Within HSE06@PBE, SrZnF4 (Cmc21) is found to have a calculated smallest direct gap of 7.180 eV.